According to DFT-PBEsol, the (100) InAgTi surface (space group C2/m) (21.4 Å film) has a computed band gap of 0.0 eV. According to HISS, a (010) slab of RbSnCl3 (rubidium tin trichloride) (space group Amm2) (15.2 Å film) (remark: doubtful: the cells may differ in a second way, such as a distortion that only some of them made, so their differences needn't come from the stated change) has a computed band gap of 3.2 eV. According to WC, Lu3Te2SeH3 (space group R32) has a computed band gap of 1.4 eV. According to HSE06+D3(BJ), a 2D slab of SnGaBiTe (space group R3m) (1 layer) has a computed band gap of 0.7 eV. According to DFT-PBEsol, ZnMg3Cd4O8 (space group P1) has a computed band gap of 0.7 eV. According to hybrid DFT (HSE06), the (001) GeSi5 surface (space group P2/c) (4.1 Å film, hydrogen-capped) has a computed band gap of 3.4 eV. At the DFT-PBEsol level, the (100) Ti3Nb2C5 surface (space group C2/m) (13.3 Å film) shows a computed band gap of 0.0 eV. According to hybrid DFT (HSE06), AlNi4Fe (space group C2/m) has a computed band gap of 0.0 eV. At the DFT (LDA) level, Bi2O2Se (bismuth oxyselenide) (space group I4/mmm) shows a computed band gap of 0.4 eV. According to hybrid DFT (HSE06), a film with its surfaces parallel to the (100) planes of Pt2CoZr (about 8 Å thick ({110} on the underlying tetragonal axes)) has a computed band gap of 0.0 eV. At the HSE03 level, the (11-20) Hf2CSe surface (space group R3m) (6.8 Å film) shows a computed band gap of 0.0 eV. According to SCAN+rVV10, the (100) TaCsSBr4 surface (space group C2) (11.3 Å film) has a computed band gap of 2.4 eV. According to PBEsol+DMFT, Co2Cr (space group P21/m) has a computed band gap of 0.0 eV. At the r2SCAN-L level, MnCrVSi (space group F-43m) (remark: doubtful) shows a computed band gap of 0.0 eV. According to DFT (r2SCAN), a (110) film of Zr2PdAl (about 11 Å thick, with Si for the outermost Al) has a computed band gap of 0.0 eV. According to hybrid DFT (HSE06), the (100) Ti2CoSi2 surface (space group P4/mbm) (11.8 Å film) has a computed band gap of 0.0 eV.